When a surface Ir atom (bonded to 9 Ir, and to Cl of the adsorbate; 1.2 Å below the adsorbate-free surface's top heavy atom) beside intact adsorbed GaCl3 on Ir(111)-(2×2)-O (θ = 1/4, fcc sites) (θ = 0.98 nm⁻²) is calculated with PBEsol ΔSCF on r2SCAN+rVV10 geometries (remark: its lab check passed, but had no case like this; at best metastable, as a reacted form is lower), the Ir 4f7/2 BE (vs. EF, one-point calibration to experiment) is 60.46 eV and the iridium 4f7/2 core-electron binding energy shift (ΔCEBE) from the same level in the substrate is -0.35 eV.